formula, symmetry, system, functional, mean linear thermal expansion from 300 K to 1200 K in dynamics under a universal potential [10⁻⁶/K]
LiPdIn2, Fm-3m, temperature: 1200, "PET-MAD, by classical dynamics", 31.3
Zr5Ge4, P1, temperature: 1200, "PET-MAD, by classical dynamics", 8.8